At the ωB97M-V//r2SCAN+rVV10 level, Mo(CO)6 adsorbed on a full inhibitor layer of acetic acid (bound by AcOH + OH* → C2H3O2* + H2O; 3.4 per nm²) on amorphous SiO$_{2}$ with 4.1 OH/nm² (1.45 nm² cell) (remark: not checked against measurements; one patch of a glass that a learned potential made; the slab has a lower form) shows an E$_{ads}$ of the molecule (negative = bound) of -0.75 eV.
According to RPBE//r2SCAN+rVV10, H2O adsorbed on a full inhibitor layer of bis(dimethylamino)dimethylsilane (bound by SiMe2(NMe2)2 → SiC4H12N* + C2H6N*; 1.3 per nm²) on clean tungsten (110) surface (1.48 nm² cell) (remark: r2SCAN+rVV10 missed its lab check on layers' densities and losses) has an E$_{ads}$ of the molecule (negative = bound) of 0.50 eV.
According to optB88-vdW//r2SCAN+rVV10, RuO4 adsorbed on a full inhibitor layer of butanoic acid (bound by nPrCOOH + NH2* → C4H7O2* + NH3; 4.3 per nm²), less one molecule per cell, on a-Si$_{3}$N$_{4}$ with an areal density of 4.3 per nm² for NH$_{2}$ and 4.3 per nm² for NH (1.16 nm² cell) (remark: not checked against measurements; one patch of a glass that a learned potential made; the slab has a lower form) has an E$_{ads}$ of the molecule (negative = bound) of -0.55 eV.
According to rev-vdW-DF2//r2SCAN+rVV10, (cyclopentadienyl)tris(dimethylamido)hafnium adsorbed on a full inhibitor layer of pivalic acid (bound by tBuCOOH → C5H9O2* + ½ H2; 3.8 per nm²), less one molecule per cell, on clean ruthenium (0001) surface (1.57 nm² cell) (remark: not checked against measurements) has an E$_{ads}$ of the molecule (negative = bound) of -0.62 eV.